Computed values

silanol-terminated α-quartz SiO2(0001) slab (geminal SiOH: 9.7 nm⁻²), C atom (bonded to 3 H and In; one of 3 alike) of intact adsorbed InMe3, at a coverage of 0.70/nm²
functional: r²SCAN ΔSCF on r²SCAN+rVV10 geometries
remark: its lab check passed, but had no case like this
core-level C 1s binding energy (from the vacuum level of the adsorbate-free surface, calibrated to one measured line): 288.62 eV

Li-P co-doped wurtzite AlN with 8.33% Li and 8.33% P on the cation sites, no applied stress, one SQS realization with cell contents Al40Li4P4N48, uniformly poled (one domain)
functional: r2SCAN meta-GGA
remark: not checked against measurements
elastic constant C11: 354 GPa
elastic constant C12: 122 GPa
elastic constant C13: 97 GPa
elastic constant C33: 295 GPa
elastic constant C44: 110 GPa

rutile TiO2, (100) film at +0.5% biaxial strain, space group Pnnm, the ideal rutile cell's axes
functional: PBEsol on r²SCAN+rVV10 geometries
remark: not checked against measurements
mean Born effective charge of Ti along a: 6.26 e
mean Born effective charge of Ti along b: 6.36 e
mean Born effective charge of Ti along c: 7.66 e
mean Born effective charge of O along a: -3.13 e
mean Born effective charge of O along b: -3.18 e
mean Born effective charge of O along c: -3.83 e

β-Si3N4 in P63/m, P on N's site, on the N site with 3 Si neighbours at a mean 1.73 Å, net spin 1 μB at charge +1 and 0 μB at charge 0, in a metastable form at charge 0
functional: HSE06 hybrid DFT
remark: one charge is never the lowest (negative U); such values missed their lab check
emission width at 0 K (electron capture at charge +1): 0.61 eV
emission width at 0 K (hole capture at charge 0): 0.57 eV

grain-boundary Mg in fcc Cu (Σ17 symmetric tilt, (410) plane, [001] axis), Γ = 1/0.79 atoms/nm²
functional: GGA-PBEsol
remark: the same calculation in r2SCAN missed its lab check
segregation energy from a substitutional site in bulk Cu (negative if bound) (most stable site): -1.03 eV

the gas-phase abstraction SiH2(CH3)2 + OH → SiH(CH3)2 + H2O
functional: transition-state theory with Eckart tunneling on PBE0-D3(BJ)//ωB97X-D3(BJ)
remark: overstated, as the saddle lies below the reactants
log10 of the rate constant in cm³ molecule⁻¹ s⁻¹ (100 °C, high-pressure limit): -10.7
log10 of the rate constant in cm³ molecule⁻¹ s⁻¹ (200 °C, high-pressure limit): -10.8
log10 of the rate constant in cm³ molecule⁻¹ s⁻¹ (300 °C, high-pressure limit): -10.9
log10 of the rate constant in cm³ molecule⁻¹ s⁻¹ (400 °C, high-pressure limit): -10.9

single-layer Bi2Se3 on top of polar single-layer α-In2Se3, commensurate 1×1 on 1×1 cell with the polar layer strained, on reversal of that layer's dipole to point toward Bi2Se3 instead of away
functional: r²SCAN+rVV10
remark: not checked against measurements
change in energy: 1.01 meV/Å²
change in the conduction band offset (Bi2Se3's edge minus the polar layer's): -1.323 eV
change in the mean electrostatic potential at Bi2Se3's atoms relative to the polar layer's: 1.208 V

layer-ordered wurtzite GaN with Sc on 41.7% of cation sites, all in every second (0001) cation layer, σ = 0, Ga28Sc20N48 cell, lowest unconstrained +P → −P path found for 48 f.u.
functional: DFT-LDA
remark: not checked against measurements
switching barrier: 73.5 meV per formula unit

α-tantalum
functional: LAK
remark: not checked against measurements
ballistic conductance per area (across the (001) plane): 1.69 ×10¹⁵ S/m²
ballistic conductance per area (across the (110) plane): 1.63 ×10¹⁵ S/m²
ballistic conductance per area (across the (111) plane): 1.63 ×10¹⁵ S/m²
ballistic conductance per area (mean over all planes): 1.65 ×10¹⁵ S/m²

amorphous InGaZnO4 with a low mass density of 5.24 g cm⁻³, O atom (bonded to 2 In and 1 Ga; 3.48 Å from the defect) at interstitial H (charge -1; as a hydroxyl; nearest metals Ga at 2.5 Å, In at 2.6 Å, In at 2.9 Å, Ga at 2.9 Å and In at 3.0 Å)
functional: HSE06 on r²SCAN geometries
remark: such values missed their lab check; a learned potential made the glass; metals trap two of the electrons, and in HSE06 such forms are almost never as stable as charge +1; includes a lasting rearrangement of the glass
quadrupole coupling C_Q of ¹⁷O: 5.78 MHz

Si cluster model SiH2(SiH3)-H undergoing Si-H oxidation by peroxyacetic acid in water, extra explicit H2O: 3, etchant: 1 mol/L, reaction type: multistep oxidation
functional: ωB97M-V/SMD//B3LYP-D4
remark: this method missed its lab check
gas-phase electronic part of the Gibbs energy barrier at 25 °C: 156.1 kJ/mol
continuum solvation part of the Gibbs energy barrier at 25 °C: -52.2 kJ/mol
zero-point part of the Gibbs energy barrier at 25 °C: -3.2 kJ/mol
thermal enthalpy part of the Gibbs energy barrier at 25 °C: 1.7 kJ/mol
entropic (-TΔS) part of the Gibbs energy barrier at 25 °C: 40.8 kJ/mol

aqueous species Sn(HPO4)(OH)4(H2O)²⁻, octahedral, singlet, ligand bound by 1 phosphoryl O, protonated at phosphoryl O; ligand, in any protonation state: phosphate
functional: ωB97M-V/SMD//B3LYP-D4 with no outer waters
Wiberg bond order from Sn to the ligand's phosphoryl O: 0.44
lowest Wiberg bond order from Sn to hydroxide: 0.51
highest Wiberg bond order from Sn to hydroxide: 0.57
Wiberg bond order from Sn to water: 0.29